the reaction C6H6* → cyclo[CCHCHCHCHCH]* + H* on Si-terminated Mo3Si(110) precovered with 17.7 Si per nm², 1.35 nm² cell by harmonic transition-state theory on r2SCAN+rVV10//rev-vdW-DF2 (remark: the same calculation in rev-vdW-DF2 missed its lab check on clean surfaces' barriers; the search may have missed a lower arrangement of the layer) → log10(k1/s⁻¹), forward step, T = 200 °C 3.3, log10(k1/s⁻¹), forward step, T = 300 °C 4.8, log10(k1/s⁻¹), forward step, T = 400 °C 5.9, log10 of the reactive sticking coefficient at 300 °C -5.1
CH2NH* → CH2N* + H* on Al/Ru-terminated RuAl(110) by harmonic transition-state theory on RPBE//rev-vdW-DF2 → log10(k1/s⁻¹), forward step, T = 200 °C 7.0, log10(k1/s⁻¹), forward step, T = 300 °C 8.1, log10(k1/s⁻¹), forward step, T = 400 °C 8.9, log10 of the reverse rate constant in s⁻¹ at 300 °C, per site at unit coverages 2.6, log10 of the reactive sticking coefficient at 300 °C -0.8
the reaction IrCl(CO)3* → IrCl(CO)2* + CO* on Ir(111) precovered with 11.6 Al per nm², 1.03 nm² cell by harmonic transition-state theory on optB88-vdW//rev-vdW-DF2 (remark: the same calculation in rev-vdW-DF2 missed its lab check on clean surfaces' barriers; the surface itself rearranges; an adsorbed state may be short-lived; it may split as it lands; the search may have missed a lower arrangement of the layer; the path may rise further; only an estimate, as no saddle converged; may be too fast, as any rise to the separated fragments isn't counted; further bonds break past the saddle) → log10(k1/s⁻¹), forward step, T = 200 °C -9.6, log10(k1/s⁻¹), forward step, T = 300 °C -5.7, log10(k1/s⁻¹), forward step, T = 400 °C -3.0
Ni(CH3C(CH2)CH3)* → Ni* + CH3C(CH2)CH3* on the Al-terminated NiAl(100) surface by harmonic transition-state theory on rev-vdW-DF2 (remark: this method missed its lab check on barriers; the barrier may be too low, as DFT didn't follow the whole path) → log10(k1/s⁻¹), forward step, T = 200 °C 4.6, log10(k1/s⁻¹), forward step, T = 300 °C 6.0, log10(k1/s⁻¹), forward step, T = 400 °C 6.9, log10 of the reverse rate constant in s⁻¹ at 300 °C, per site at unit coverages 5.8
reaction CoCp(CO)* → Co(Cp)* + CO* on Co(0001) by harmonic transition-state theory on RPBE//rev-vdW-DF2 → log10(k1/s⁻¹), forward step, T = 200 °C 10.1, log10(k1/s⁻¹), forward step, T = 300 °C 10.6, log10(k1/s⁻¹), forward step, T = 400 °C 11.0, log10 of the reverse rate constant in s⁻¹ at 300 °C, per site at unit coverages 9.6
the reaction Rh(CH2CHCH2)(CO)2* → Rh(CH2CHCH2)(CO)* + CO* on Si-terminated MnP-type RhSi(011) (axes b < a < c) precovered with 12.6 Si per nm², 1.58 nm² cell by harmonic transition-state theory on rev-vdW-DF2 (remark: this method missed its lab check on clean surfaces' barriers; an adsorbed state may be short-lived; the barrier may be too high, as the path starts above the reactants' lowest state; the search may have missed a lower arrangement of the layer; may be too fast, as any rise to the separated fragments isn't counted) → log10(k1/s⁻¹), forward step, T = 200 °C 2.4, log10(k1/s⁻¹), forward step, T = 300 °C 4.1, log10(k1/s⁻¹), forward step, T = 400 °C 5.3
the reaction MoH(Cp)* → MoH* + (Cp)* on Mo(110) by harmonic transition-state theory on r2SCAN+rVV10//rev-vdW-DF2 (remark: the same calculation in rev-vdW-DF2 missed its lab check on barriers; an adsorbate's ring lies on the surface, and has nearly left its metal) → log10(k1/s⁻¹), forward step, T = 200 °C 7.9, log10(k1/s⁻¹), forward step, T = 300 °C 8.8, log10(k1/s⁻¹), forward step, T = 400 °C 9.4
dissociation of CO from adsorbed Rh(acac)(CO)2, leaving Rh(acac)(CO)* and CO*, on Rh(211) with 7.9 O per nm² precovered, 1.78 nm² cell, acac: acetylacetonate by harmonic transition-state theory on rev-vdW-DF2 (remark: this method missed its lab check on clean surfaces' barriers; the surface itself rearranges; may be too fast, as any rise to the separated fragments isn't counted) → log10(k1/s⁻¹), forward step, T = 200 °C 3.3, log10(k1/s⁻¹), forward step, T = 300 °C 4.8, log10(k1/s⁻¹), forward step, T = 400 °C 5.9
reaction Cu(P(CH3)3)(acac)* → Cu(acac)* + P(CH3)3* on Al-terminated θ-CuAl2(001) precovered with 15.9 Al per nm², 1.83 nm² cell, acac: acetylacetonate by harmonic transition-state theory on optB88-vdW//rev-vdW-DF2 (remark: the same calculation in rev-vdW-DF2 missed its lab check on clean surfaces' barriers; an adsorbed state may be short-lived; may be too fast, as any rise to the separated fragments isn't counted) → log10(k1/s⁻¹), forward step, T = 200 °C 10.0, log10(k1/s⁻¹), forward step, T = 300 °C 10.8, log10(k1/s⁻¹), forward step, T = 400 °C 11.3
Ru(acac)2(CO)2* → Ru(acac)(CO)2* + acac* on Ru(10-15) with 5.9 Si nm⁻² preadsorbed, 1.69 nm² cell, acac: acetylacetonate by harmonic transition-state theory on r2SCAN+rVV10//rev-vdW-DF2 (remark: the same calculation in rev-vdW-DF2 missed its lab check on clean surfaces' barriers; DFT didn't follow the whole path; may be too fast, as any rise to the separated fragments isn't counted) → log10(k1/s⁻¹), forward step, T = 200 °C 4.3, log10(k1/s⁻¹), forward step, T = 300 °C 5.9, log10(k1/s⁻¹), forward step, T = 400 °C 7.0, log10 of the reactive sticking coefficient at 300 °C 0.0
F elimination from adsorbed SiF3N(CH3)2 to adsorbed SiF2N(CH3)2 on Si-terminated ZrSi2(021) (lattice axes c < a < b) by harmonic transition-state theory on rev-vdW-DF2 (remark: this method missed its lab check on barriers) → log10(k1/s⁻¹), forward step, T = 200 °C 8.0, log10(k1/s⁻¹), forward step, T = 300 °C 8.7, log10(k1/s⁻¹), forward step, T = 400 °C 9.3, log10 of the reverse rate constant in s⁻¹ at 300 °C, per site at unit coverages 2.7, log10 of the reactive sticking coefficient at 300 °C -3.9
the reaction MoCl5* + H* → MoCl4* + HCl* on Mo/Si-terminated tetragonal MoSi2(110) by harmonic transition-state theory on optB88-vdW//rev-vdW-DF2 (remark: the same calculation in rev-vdW-DF2 missed its lab check on barriers; the saddle is only one stage's, and another may be higher; DFT didn't follow the whole path) → log10 of the forward rate coefficient in s⁻¹ per surface site at 200 °C, for unit coverages of the reactants -8.3, log10 of the forward rate coefficient in s⁻¹ per surface site at 300 °C, for unit coverages of the reactants -4.5, log10 of the forward rate coefficient in s⁻¹ per surface site at 400 °C, for unit coverages of the reactants -1.9, log10 of the reverse rate constant in s⁻¹ at 300 °C, per site at unit coverages 1.0
the reaction Al(C2H5)3* + CuCl* → Al(C2H5)3Cl* + Cu* on Al/Cu-terminated η2-CuAl(001) (axes b < c < a) by harmonic transition-state theory on r2SCAN+rVV10//rev-vdW-DF2 (remark: the same calculation in rev-vdW-DF2 missed its lab check on barriers; only an estimate, as no saddle converged) → log10 of the forward rate coefficient in s⁻¹ per surface site at 200 °C, for unit coverages of the reactants 0.6, log10 of the forward rate coefficient in s⁻¹ per surface site at 300 °C, for unit coverages of the reactants 2.7, log10 of the forward rate coefficient in s⁻¹ per surface site at 400 °C, for unit coverages of the reactants 4.1, log10 of the reverse rate constant in s⁻¹ at 300 °C, per site at unit coverages 8.2
step in which adsorbed cyclo[C(CHCH2)CHCHCHCH] gives up H to the mixed Ni/Si-terminated NiSi(010) surface (axes b < a < c), leaving cyclo[C(CHCH)CHCHCHCH]* by harmonic transition-state theory on r2SCAN+rVV10//rev-vdW-DF2 (remark: the same calculation in rev-vdW-DF2 missed its lab check on barriers) → log10(k1/s⁻¹), forward step, T = 200 °C -3.8, log10(k1/s⁻¹), forward step, T = 300 °C -0.9, log10(k1/s⁻¹), forward step, T = 400 °C 1.2, log10 of the reverse rate constant in s⁻¹ at 300 °C, per site at unit coverages 1.9
the reaction Sc(N(CH3)2)3* → Sc(N(CH3)2)2* + N(CH3)2* on Al/Sc-terminated Al3Sc(111) precovered with 3.4 N(CH3)2 per nm², 2.03 nm² cell by harmonic transition-state theory on r2SCAN+rVV10//rev-vdW-DF2 (remark: the same calculation in rev-vdW-DF2 missed its lab check on clean surfaces' barriers; the layer rearranges into a higher form than its reference, and a lower one may exist; an adsorbed state may be short-lived; may be too fast, as any rise to the separated fragments isn't counted) → log10(k1/s⁻¹), forward step, T = 200 °C -0.3, log10(k1/s⁻¹), forward step, T = 300 °C 2.0, log10(k1/s⁻¹), forward step, T = 400 °C 3.6
reaction Hf(N(CH3)2)2(NH2)(Cp)* → Hf(N(CH3)2)2(Cp)* + NH2* on Hf/N-terminated HfN(100) by harmonic transition-state theory on rev-vdW-DF2 (remark: this method missed its lab check on barriers) → log10(k1/s⁻¹), forward step, T = 200 °C 4.2, log10(k1/s⁻¹), forward step, T = 300 °C 5.8, log10(k1/s⁻¹), forward step, T = 400 °C 7.0, log10 of the reverse rate constant in s⁻¹ at 300 °C, per site at unit coverages 6.8
dissociative loss of Cl from Al(CH3CH(CH2)CH3)2Cl* to Al(CH3CH(CH2)CH3)2* + Cl* on Al-terminated ZrAl3(110) of D0₂₃ type by harmonic transition-state theory on rev-vdW-DF2 (remark: this method missed its lab check on barriers) → log10(k1/s⁻¹), forward step, T = 200 °C 11.6, log10(k1/s⁻¹), forward step, T = 300 °C 11.8, log10(k1/s⁻¹), forward step, T = 400 °C 12.0, log10 of the reverse rate constant in s⁻¹ at 300 °C, per site at unit coverages 10.1, log10 of the reactive sticking coefficient at 300 °C 0.0
the reaction SiH3N(CH3)2* → SiH2N(CH3)2* + H* on Si-terminated NiSi2(111) precovered with 15.6 Ni per nm², 1.15 nm² cell by harmonic transition-state theory on optB88-vdW//rev-vdW-DF2 (remark: the same calculation in rev-vdW-DF2 missed its lab check on clean surfaces' barriers; may be too fast, as any rise to the separated fragments isn't counted) → log10(k1/s⁻¹), forward step, T = 200 °C 7.3, log10(k1/s⁻¹), forward step, T = 300 °C 8.3, log10(k1/s⁻¹), forward step, T = 400 °C 9.0, log10 of the reactive sticking coefficient at 300 °C 0.0
cyclo[C(CH2CH3)(SiH2)CHCHCHCH]* → cyclo[C(CH2CH3)(SiH)CHCHCHCH]* + H* on Co/Si-terminated CoSi2(110) by harmonic transition-state theory on r2SCAN+rVV10//rev-vdW-DF2 (remark: the same calculation in rev-vdW-DF2 missed its lab check on barriers; no saddle was found on the path) → log10(k1/s⁻¹), forward step, T = 200 °C 12.7, log10(k1/s⁻¹), forward step, T = 300 °C 12.9, log10(k1/s⁻¹), forward step, T = 400 °C 13.1, log10 of the reverse rate constant in s⁻¹ at 300 °C, per site at unit coverages 12.8
CH3CH(CH3)O* → CH3CHCH3* + O* on Si/Ti-terminated Ti5Si3(0001) by harmonic transition-state theory on r2SCAN+rVV10//rev-vdW-DF2 (remark: the same calculation in rev-vdW-DF2 missed its lab check on barriers; run without spin, with rev-vdW-DF2's change with spin added; the program warned about an electronic state) → log10(k1/s⁻¹), forward step, T = 200 °C 6.0, log10(k1/s⁻¹), forward step, T = 300 °C 7.4, log10(k1/s⁻¹), forward step, T = 400 °C 8.4
reaction Ti(N(CH3)2)3Cp(NH)* → Ti(HN(CH3)2)(N(CH3)2)2CpN* on N/Ti-terminated TiN(100) by harmonic transition-state theory on rev-vdW-DF2 (remark: this method missed its lab check on barriers; only an estimate, as no saddle converged; further bonds break past the saddle) → log10(k1/s⁻¹), forward step, T = 200 °C 3.6, log10(k1/s⁻¹), forward step, T = 300 °C 5.4, log10(k1/s⁻¹), forward step, T = 400 °C 6.7, base-10 logarithm of the reverse reaction rate constant in s⁻¹ at 300 °C 4.0
loss of one CH3CH(CH3)O ligand from adsorbed Ti(CH3CH(CH3)O)4 to give adsorbed Ti(CH3CH(CH3)O)3 and adsorbed CH3CH(CH3)O on Si-terminated TiSi2(111) in the C54 structure, carrying 4.4 I per nm², A = 1.82 nm² by harmonic transition-state theory on RPBE//rev-vdW-DF2 (remark: the surface itself rearranges; the layer rearranges into a higher form than its reference, and a lower one may exist; only an estimate, as no saddle converged; may be too fast, as any rise to the separated fragments isn't counted; the reactant is unbound in this method, so this means little) → log10(k1/s⁻¹), forward step, T = 200 °C -24.0, log10(k1/s⁻¹), forward step, T = 300 °C -18.2, log10(k1/s⁻¹), forward step, T = 400 °C -14.2
surface reaction HfF3(a) → HfF2(a) + F(a) on the Si termination of HfSi(210) (unit cell axes b < c < a) by harmonic transition-state theory on RPBE//rev-vdW-DF2 → log10(k1/s⁻¹), forward step, T = 200 °C 0.5, log10(k1/s⁻¹), forward step, T = 300 °C 2.7, log10(k1/s⁻¹), forward step, T = 400 °C 4.2, log10 of the reverse rate constant in s⁻¹ at 300 °C, per site at unit coverages 10.1